Relaxed structures from a DFT study of interstitial H near the interface of SiO2 on GaN(1-100)

They can include metastable forms and reference structures, such as a clean host or a free molecule. Learned potentials proposed many of the starting structures, and made any amorphous part.

A periodic cell (Ga160H9N160O140Si70, charge +1), relaxed in HSE06:
539
Lattice="12.7344 10.3688 0 -12.7344 10.3688 0 -0.7418 0.9081 25.2844" pbc="T T T"
N -1.843 4.697 0.433
N -1.843 15.064 0.418
Ga -1.83 2.725 0.606
N 4.57 4.83 0.631
Ga 1.391 8.041 0.608
N -1.882 9.882 0.645
N -11.275 10.033 0.607
N 1.463 10.032 0.607
Ga -1.83 13.088 0.589
N 4.572 15.207 0.634
Ga 1.393 18.412 0.607
Ga 1.402 2.792 0.695
N -5.023 4.606 0.705
N 1.393 4.744 0.679
Ga -1.803 7.929 0.661
Ga -4.997 8.014 0.703
Ga 7.734 8.014 0.699
N 10.849 9.885 0.661
Ga 1.404 13.159 0.691
N -5.025 14.976 0.698
N 1.395 15.112 0.675
Ga -1.803 18.299 0.655
Ga 4.548 8.049 0.8
Ga -8.184 8.058 0.816
N -8.115 10.011 0.838
N 4.62 10.006 0.829
Ga -8.144 13.242 0.808
Ga 4.592 13.247 0.806
N -5.039 9.984 0.911
N 7.696 9.985 0.908
Ga -5.005 13.062 0.943
Ga 7.73 13.062 0.946
Ga -0.216 0.236 1.503
Ga -0.253 5.421 1.479
Ga -0.216 10.603 1.497
Ga -3.4 15.727 1.541
Ga -0.254 15.788 1.469
N -0.224 2.185 1.584
Ga -3.399 5.359 1.552
Ga 6.166 5.421 1.65
Ga 2.966 5.476 1.597
N -3.393 7.307 1.635
N -0.185 7.373 1.595
N -0.225 12.553 1.575
Ga 2.966 15.847 1.597
N -3.394 17.676 1.627
N -0.185 17.742 1.589
Ga -6.566 5.423 1.655
N -6.575 7.367 1.694
N 2.919 7.418 1.675
N 6.155 7.364 1.688
Ga -9.751 10.648 1.696
Ga -3.387 10.576 1.72
Ga 2.986 10.647 1.693
Ga 9.343 10.577 1.729
N -3.331 12.521 1.723
N 9.401 12.521 1.733
N -9.755 12.598 1.692
N 2.982 12.598 1.688
N 2.917 17.788 1.678
Ga -6.588 10.634 1.841
Ga 6.143 10.632 1.837
N -6.623 12.573 1.838
N 6.111 12.571 1.836
Ga -0.224 2.821 3.421
N -3.386 4.772 3.426
N -0.229 4.784 3.358
N 2.971 4.808 3.44
Ga -0.202 8.005 3.428
N -0.207 9.97 3.377
Ga -0.224 13.189 3.413
N -3.387 15.141 3.417
N -0.23 15.152 3.35
N 2.972 15.177 3.438
Ga -0.202 18.372 3.423
N -0.207 20.337 3.382
Ga -3.363 2.819 3.525
Ga 2.966 2.853 3.507
Ga -9.794 8.023 3.504
Ga -6.575 7.997 3.528
Ga -3.383 7.969 3.469
Ga 2.941 8.022 3.502
Ga 6.156 7.995 3.523
Ga 9.35 7.967 3.464
N -3.382 9.927 3.526
N 9.351 9.925 3.531
N -9.77 9.98 3.505
N 2.966 9.98 3.502
Ga -3.362 13.187 3.517
Ga 2.968 13.22 3.504
N -6.583 15.169 3.495
N 6.154 15.168 3.498
N -6.585 9.947 3.615
N 6.148 9.946 3.612
Ga -6.586 13.219 3.609
Ga 6.15 13.218 3.608
Ga -1.788 5.418 4.35
Ga 1.352 5.428 4.343
Ga -1.789 15.785 4.342
Ga 1.351 15.795 4.337
N -1.773 2.178 4.418
N 1.356 2.204 4.387
Ga -4.965 5.42 4.392
Ga 4.546 5.441 4.402
N -8.195 7.386 4.428
N -4.97 7.364 4.426
N -1.776 7.367 4.394
N 1.357 7.379 4.418
N 4.539 7.386 4.428
N 7.762 7.364 4.421
Ga -11.382 10.617 4.373
Ga -1.771 10.59 4.379
Ga 1.353 10.616 4.37
Ga 10.962 10.589 4.381
N -1.773 12.548 4.41
N -4.958 12.555 4.448
N 1.356 12.573 4.38
Ga -4.967 15.788 4.387
Ga 4.548 15.809 4.4
N -1.777 17.735 4.389
N 1.355 17.747 4.416
Ga -8.194 10.615 4.458
Ga -4.962 10.595 4.452
Ga 4.54 10.613 4.458
Ga 7.768 10.594 4.453
N -8.198 12.57 4.462
N 4.538 12.569 4.46
N 7.775 12.554 4.452
Ga -1.792 2.83 6.239
Ga 1.363 2.836 6.221
N -4.969 4.785 6.237
N -1.794 4.785 6.206
N 1.364 4.791 6.2
N 4.557 4.796 6.245
Ga -1.777 8.008 6.234
N -11.365 9.973 6.219
N -1.781 9.963 6.225
N 1.369 9.973 6.215
N 10.952 9.961 6.228
Ga -1.791 13.197 6.232
Ga 1.364 13.203 6.215
N -4.972 15.154 6.232
N -1.796 15.155 6.199
N 1.365 15.16 6.193
N 4.561 15.164 6.24
Ga -1.778 18.375 6.229
Ga 1.372 18.385 6.248
Ga -8.186 8.017 6.265
Ga -4.973 8.01 6.259
Ga 1.371 8.018 6.251
Ga 4.545 8.017 6.266
Ga 7.758 8.008 6.254
N -8.188 9.968 6.277
N -4.973 9.962 6.279
N 4.547 9.967 6.278
N 7.76 9.96 6.279
Ga -8.182 13.211 6.274
Ga -4.966 13.199 6.268
Ga 4.554 13.209 6.272
Ga 7.769 13.2 6.272
Ga 2.95 5.434 7.142
N 2.952 12.565 7.148
Ga -6.569 15.796 7.148
Ga -3.376 15.788 7.147
Ga -0.215 15.793 7.141
Ga 2.953 15.799 7.133
Ga 6.167 15.796 7.147
N -0.214 2.192 7.165
Ga -3.374 5.422 7.154
Ga -0.215 5.428 7.151
N -6.585 7.378 7.168
N -3.366 7.374 7.161
N -0.197 7.379 7.209
N 2.953 7.385 7.207
N 6.149 7.378 7.168
Ga -9.784 10.61 7.158
Ga -6.581 10.608 7.159
Ga -3.368 10.605 7.155
Ga -0.204 10.605 7.155
Ga 2.948 10.609 7.161
Ga 6.151 10.607 7.161
Ga 9.363 10.605 7.152
N -9.784 12.565 7.152
N -6.571 12.566 7.164
N -3.375 12.562 7.181
N -0.213 12.561 7.156
N 6.165 12.564 7.167
N 9.36 12.561 7.189
N -3.368 17.741 7.155
N -0.198 17.747 7.205
N 2.953 17.753 7.203
Ga -0.205 20.974 7.154
Ga -0.221 2.84 8.985
N -3.374 4.787 9.002
N -0.219 4.794 9.001
N 2.951 4.797 8.981
Ga -6.586 8.018 9.001
Ga -3.359 8.019 8.987
Ga 6.143 8.017 9.002
N -9.774 9.969 8.993
N -6.587 9.969 8.985
N -3.376 9.975 8.991
N -0.202 9.968 8.991
N 2.957 9.972 8.993
N 6.148 9.967 8.988
N 9.354 9.971 8.991
Ga -9.771 13.209 8.968
Ga -6.566 13.212 8.987
Ga -3.386 13.203 9.015
Ga -0.219 13.204 8.977
Ga 2.965 13.205 8.966
Ga 6.169 13.211 8.99
Ga 9.346 13.207 9.022
N -6.563 15.165 8.993
N -3.378 15.156 8.995
N -0.218 15.164 8.99
N 2.959 15.165 8.969
N 6.174 15.164 8.989
Ga -3.366 18.383 8.978
Ga -0.178 18.384 9.05
N -0.202 20.335 8.996
Ga -0.178 8.019 9.058
Ga 2.955 8.027 9.058
Ga 2.964 18.391 9.051
N 1.372 2.178 9.873
Ga -4.965 5.412 9.926
Ga 4.559 5.444 9.873
Ga 1.368 5.46 9.919
N -4.967 7.364 9.86
N 7.768 7.362 9.861
Ga -11.345 10.584 9.919
Ga -8.178 10.598 9.904
Ga -4.992 10.628 9.868
Ga -1.783 10.612 9.908
Ga 1.38 10.583 9.936
Ga 4.551 10.597 9.904
Ga 7.738 10.627 9.872
Ga 10.94 10.614 9.889
N -8.166 12.558 9.867
N -4.99 12.585 9.946
N -1.796 12.575 9.94
N 1.373 12.551 9.863
N 4.571 12.557 9.867
Ga -4.963 15.776 9.929
Ga -1.803 15.779 9.942
Ga 1.376 15.819 9.897
Ga 4.563 15.81 9.868
N -1.778 17.737 9.95
N -1.796 2.202 9.955
Ga -1.801 5.42 9.956
N -8.181 7.393 9.98
N -1.778 7.371 9.958
N 4.552 7.394 9.98
N 7.746 12.581 9.954
N 1.401 7.402 10.088
N 1.403 17.768 10.082
Ga 1.395 2.887 11.639
Ga -4.958 8.046 11.64
Ga 7.77 8.036 11.64
Ga 1.385 13.239 11.638
N 1.356 4.838 11.738
N 4.563 4.81 11.679
N -8.203 9.964 11.728
N -5.011 9.989 11.669
N -1.778 9.962 11.725
N 4.536 9.965 11.726
N 7.729 9.982 11.677
N 10.946 9.952 11.724
Ga -8.169 13.223 11.66
Ga 4.562 13.217 11.665
N 1.369 15.211 11.713
N 4.57 15.174 11.672
Ga -1.797 2.866 11.784
N -4.947 4.782 11.785
N -1.828 4.804 11.819
Ga -8.146 8.027 11.84
Ga -1.771 8.013 11.778
Ga 4.575 8.031 11.84
N -11.34 9.921 11.764
N 1.386 9.938 11.763
Ga -5.012 13.206 11.803
Ga -1.786 13.219 11.774
Ga 7.717 13.212 11.808
N -4.942 15.151 11.794
N -1.824 15.177 11.804
Ga -1.794 18.371 11.756
Ga 1.408 8.018 12.021
Ga 1.449 18.363 11.996
N -9.773 12.602 12.524
N 2.959 12.602 12.52
N -0.152 2.142 12.625
N -6.478 7.341 12.608
N 6.253 7.342 12.608
N -3.413 7.441 12.645
Ga -3.404 10.589 12.586
Ga 9.314 10.593 12.591
N -3.39 12.524 12.634
N -0.156 12.53 12.617
Ga -6.583 15.753 12.646
Ga 2.998 15.771 12.647
Ga 6.153 15.753 12.645
Ga -0.196 20.949 12.557
Ga 2.991 5.428 12.656
Ga -9.754 10.626 12.72
Ga -6.592 10.554 12.661
Ga -0.199 10.555 12.697
Ga 2.963 10.62 12.716
Ga 6.131 10.555 12.659
N -6.633 12.517 12.713
N 6.103 12.515 12.726
N 9.343 12.522 12.652
Ga -0.204 15.724 12.731
N -3.41 17.794 12.654
Ga -0.219 5.363 12.78
Ga -3.408 5.466 12.796
Ga -3.395 15.801 12.815
N -0.241 7.32 12.924
N -0.239 17.72 12.92
N 3.106 7.381 13.103
N 3.103 17.732 13.1
H -3.365 12.789 13.619
H 9.349 12.799 13.634
O 2.889 4.46 14.155
Si 6.37 7.978 14.249
O -6.658 9.543 14.179
O 6.118 9.551 14.183
O -3.57 9.787 14.182
O 9.243 9.775 14.194
H -9.888 10.281 14.199
H 2.891 10.29 14.2
Si 0.049 13.146 14.246
Si -9.804 13.248 14.161
Si 2.909 13.232 14.163
O -0.169 14.73 14.249
O -6.727 14.785 14.175
O 2.898 14.817 14.152
O 5.989 14.786 14.172
Si -3.524 18.549 14.249
Si 0.082 2.726 14.263
O -0.243 4.283 14.271
Si -6.362 7.978 14.252
Si -3.518 8.195 14.254
O -0.225 9.62 14.268
Si -6.95 13.216 14.319
Si 5.771 13.217 14.331
O -0.286 19.967 14.31
Si -0.587 8.086 14.525
Si -0.616 18.31 14.526
O -3.397 5.143 14.586
O -3.273 15.429 14.601
O 1.557 2.31 14.804
O -8.433 12.733 14.813
O 1.518 12.681 14.781
O 4.29 12.724 14.817
O -7.519 7.078 14.938
O 5.213 7.09 14.938
Si 3.639 7.502 14.884
O -4.909 7.634 14.894
O 7.828 7.624 14.889
O -2.133 7.77 14.942
Si 3.639 17.834 14.884
O -2.147 18.101 14.965
H -0.508 20.6 15.021
O -0.893 1.741 15.122
O -1.08 12.326 15.053
O -6.037 12.529 15.42
O 6.703 12.569 15.447
O -9.059 8.903 15.67
O 3.706 8.934 15.681
O 2.852 6.469 15.836
O 0.156 7.394 15.77
O 2.86 16.804 15.85
O 0.17 17.713 15.766
Si -3.434 4.695 16.122
O -2.535 3.353 16.226
Si -3.376 15.096 16.173
O -4.825 14.503 16.524
Si -1.458 2.248 16.562
O -4.894 4.212 16.594
Si -1.359 12.688 16.599
O -2.333 13.944 16.606
Si -5.454 13.066 16.823
Si 7.208 13.136 16.872
O -4.48 11.84 17.129
O -2.958 5.708 17.282
Si -8.831 9.157 17.273
Si 3.906 9.182 17.29
O 10.672 11.314 17.286
O 8.145 11.915 17.294
O 0.044 13.098 17.265
O -3.135 16.272 17.255
O -0.242 2.876 17.391
Si 0.109 7.593 17.391
O -1.95 11.421 17.396
Si 0.112 17.931 17.398
Si 2.803 6.432 17.468
Si 2.803 16.769 17.482
O 0.428 19.514 17.516
O 0.409 9.168 17.595
O -9.93 10.298 17.622
O 2.797 10.305 17.647
O 1.263 6.591 17.93
O 1.259 16.942 17.942
O -9.107 7.709 17.959
O 3.641 7.725 17.956
O -7.442 9.621 17.979
O 5.289 9.646 18.015
O 3.459 5.12 18.136
O -6.437 13.306 18.062
O 6.166 13.389 18.059
O -1.234 7.287 18.212
Si -3.367 11.427 18.178
Si 9.352 11.486 18.221
O 3.419 15.452 18.173
O -1.247 17.662 18.188
Si -11.292 10.001 18.439
Si 1.451 9.998 18.493
Si -2.574 6.495 18.636
Si -2.63 16.939 18.63
O -3.674 9.983 18.743
Si 0.409 2.547 18.833
Si 0.422 12.881 18.819
O 9.023 10.116 18.922
O -11.986 11.348 18.918
O 1.708 3.426 18.951
O -3.786 7.468 19.077
O 0.829 11.349 19.072
O -3.783 17.952 19.116
O 9.639 12.709 19.236
O 1.603 13.873 19.151
Si 3.116 4.05 19.312
O -3.345 12.567 19.326
O -8.546 13.234 19.436
O 4.091 13.159 19.442
Si 3.075 14.4 19.372
Si -6.971 12.928 19.529
Si 5.684 12.954 19.531
Si -7.092 9.837 19.577
Si 5.628 9.879 19.611
O 1.859 9.016 19.681
O -0.819 13.297 19.74
O 1.826 19.425 19.662
Si -4.159 8.866 19.786
O -6.695 11.377 19.826
O 6.046 11.422 19.829
Si 8.546 8.932 19.886
O -2.322 16.008 19.938
O -0.614 2.93 20.003
O -2.279 5.601 19.973
O -5.774 8.97 19.994
O 6.931 9.007 20.069
Si -2.165 12.753 20.421
Si -2.059 2.412 20.483
O -8.415 9.55 20.49
O 4.312 9.606 20.533
O -6.279 13.756 20.742
O 6.36 13.824 20.725
O 3.022 4.731 20.766
Si -9.824 8.793 20.817
O 3.121 15.069 20.827
O 3.358 7.269 20.942
Si 2.928 8.8 20.852
O 3.284 17.615 20.891
O -1.854 11.28 20.967
O 10.84 11.27 20.982
O -4.572 5.332 21.163
O 5.436 5.741 21.209
O -3.292 9.07 21.157
O -4.587 15.725 21.151
O 5.472 16.225 21.231
Si -2.975 5.077 21.349
O 9.415 9.072 21.261
Si -2.99 15.462 21.321
O -2.662 3.493 21.507
Si 3.845 5.877 21.522
O -2.674 13.877 21.456
Si -6.044 15.138 21.541
Si 6.678 15.18 21.542
Si 3.872 16.285 21.53
O -0.674 8.99 21.775
Si -2.029 9.898 21.779
O -0.676 19.365 21.783
Si -2.032 20.269 21.824
O -10.674 9.173 22.124
O 2.056 9.168 22.148
O -2.392 5.752 22.732
O -2.403 16.125 22.71
Si 0.577 9.296 22.795
Si 0.588 19.672 22.79
O 3.464 5.777 23.104
O -12.418 10.886 23.116
O 0.302 10.877 23.131
O 3.479 16.195 23.106
O -6.018 15.042 23.164
O 6.689 15.057 23.164
O -2.237 10.397 23.296
O 10.532 10.414 23.338
O -4.531 11.04 23.834
O 8.214 11.041 23.838
O -7.312 11.067 23.9
O 5.428 11.075 23.895
O -10.109 11.257 23.86
O 2.625 11.263 23.853
O -4.464 6.598 23.962
O -4.468 16.977 23.959
Si -2.86 6.456 24.123
O -7.104 6.821 24.146
O 5.619 6.798 24.119
Si -2.863 16.827 24.108
O 0.549 8.433 24.156
O 0.565 18.812 24.15
Si -5.838 5.852 24.26
Si -2.994 11.389 24.283
Si 9.743 11.4 24.305
Si -11.64 11.66 24.27
Si 1.093 11.658 24.269
Si -5.836 16.217 24.251
O -2.642 2.591 24.382
O 0.787 2.852 24.378
Si 4.03 6.605 24.362
O -2.293 7.911 24.387
O -2.641 12.95 24.365
O 0.787 13.219 24.374
Si 4.04 17 24.377
O -2.29 18.28 24.379
O -9.253 8.109 24.532
O 3.475 8.084 24.523
H -5.69 8.728 24.474
H 7.023 8.724 24.469
Si -8.707 11.666 24.512
Si 4.028 11.67 24.506
Si -5.88 11.535 24.553
Si 6.86 11.539 24.551
O -8.663 13.259 24.553
O 4.075 13.262 24.552
O -5.792 13.106 24.667
O 6.955 13.11 24.665
H 0.681 5.986 24.998
H 0.687 16.353 24.993
